Calculations on BaSr3Mg2P4 in No. 8 with DFT-PBEsol yield a static dielectric constant κ of 15.7. With DFT-PBEsol, we obtain for LaSc5O9 in No. 8 (-2.4% uniaxial strain parallel to [010]) a static dielectric constant κ of 22.6. With DFT-PBEsol, we obtain for In3AlP3As in No. 8 (remark: doubtful) a static dielectric constant κ of 13.7. Calculations on CuAg2C3N3S3 in Cm (+1.2% biaxial strain in the (001) plane) with DFT-PBEsol yield a static dielectric constant κ of 5.9. With r²SCAN+D4, we obtain for TlGaO2Cl2 in No. 15 a static dielectric constant κ of 12.2. With DFT-r2SCAN, we obtain for Na2CdSnS4 in No. 82 (under +1.12% shear between [110] and [001]) a static dielectric constant κ of 7.2. With DFT-r2SCAN, we obtain for Li4PoTe in No. 123 a static dielectric constant κ of 8.5. Calculations on RbKLi2Se2 in P4mm (-1.5% biaxial strain in the (110) plane) with DFT-r2SCAN yield a static dielectric constant κ of 7.8. Calculations on K3GeSe3 in No. 12 (ε_biax = -3.6% in the (010) plane, all other strains zero) with DFT-PBEsol yield a static dielectric constant κ of 8.4. With DFT-r2SCAN, we obtain for CsRb2BiF6 in No. 146 a static dielectric constant κ of 6.5. With DFT-r2SCAN, we obtain for YLu3S8 in No. 1 a static dielectric constant κ of 11.3. With DFT-r2SCAN, we obtain for In2AlGaSe6 in No. 1 a static dielectric constant κ of 10.2.